monoclinic molybdenum niobium oxide (Mo3NbO8) (P2/m) by PBE → density 5.984 g/cm³, mean distance to the nearest neighbour 2.018 Å, lattice constant a 4.721 Å, lattice constant b 3.164 Å, lattice constant c 9.451 Å, β of the conventional cell 90.38 °
hexagonal CuCo3 intermetallic (P-6m2) by PBE → density 8.977 g/cm³, mean distance to the nearest neighbour 2.463 Å, lattice constant a 2.498 Å, lattice constant c 8.227 Å, mean distance from the Cu site to its 12 nearest neighbours 2.536 Å
monoclinic GeSSe (P2/m) by r²SCAN+D3(BJ) → density 4.760 g/cm³, mean distance to the nearest neighbour 2.458 Å, lattice constant a 6.038 Å, lattice constant b 3.507 Å, lattice constant c 6.052 Å, β of the conventional cell 90.68 °; vs experimental value: GeSSe (β): density 3.6 g/cm³ (phase obtained by shock compression)
AlTaO4 (P2/c) by PBE → density 7.280 g/cm³, mean distance to the nearest neighbour 1.917 Å, lattice constant a 4.562 Å, lattice constant b 5.516 Å, lattice constant c 4.930 Å, β of the conventional cell 91.16 °; vs experimental value: AlTaO4 (alumotantite, Pbcn): density 7.47 g/cm³
Na (Fm-3m) by PBEsol → density 1.049 g/cm³; vs experimental value: Na (β, bcc, Im-3m): density 0.97 g/cm³ (293 K)
orthorhombic niobium tantalum silicide (NbTaSi) (Ima2) by r2SCAN → density 10.35 g/cm³, mean distance to the nearest neighbour 2.603 Å, lattice constant a 5.072 Å, lattice constant b 6.184 Å, lattice constant c 6.181 Å, mean distance from the Nb site to its 15 nearest neighbours 3.024 Å
monoclinic silver tetrachlorogallate (C2/m) by PBE+D3(BJ) → density 3.856 g/cm³, mean distance to the nearest neighbour 2.437 Å, lattice constant a 11.72 Å, lattice constant b 3.590 Å, lattice constant c 6.751 Å, β of the conventional cell 104.4 °
cubic BaSrZrSnO6 (F-43m), biaxially strained by +0.8% in the (001) plane by PBEsol → density 6.236 g/cm³, mean distance to the nearest neighbour 2.230 Å, shortest distance from O to its first shell of neighbours 2.042 Å, longest distance from O to its first shell of neighbours 2.082 Å, strain normal to the (001) plane -0.441 %
cubic magnesium lithium germanide (Mg2LiGe) (F-43m) by r2SCAN → density 2.875 g/cm³, mean distance to the nearest neighbour 2.886 Å, lattice constant a 6.665 Å, mean distance from the Li site to its 8 nearest neighbours 2.886 Å
monoclinic titanium tin phosphide (Ti5SnP6) (C2/m) by PBE → density 4.527 g/cm³, mean distance to the nearest neighbour 2.508 Å, lattice constant a 18.71 Å, lattice constant b 3.550 Å, lattice constant c 6.384 Å, β of the conventional cell 109.8 °
orthorhombic tin bismuth niobium oxide (Sn2BiNbO6) (Amm2) by r2SCAN → density 6.363 g/cm³, mean distance to the nearest neighbour 2.028 Å, lattice constant a 7.948 Å, lattice constant b 6.628 Å, lattice constant c 6.294 Å, mean distance from the Sn site to its 5 nearest neighbours 2.518 Å
rock-salt strontium selenide (Fm-3m), +2.4% strain applied along the [001] axis by PBEsol → density 4.570 g/cm³, mean distance to the nearest neighbour 3.089 Å, shortest distance from Sr to its first shell of neighbours 3.089 Å, longest distance from Sr to its first shell of neighbours 3.172 Å, mean transverse strain -0.285 %; vs experimental value: unstrained SrSe (Fm-3m): density 4.54 g/cm³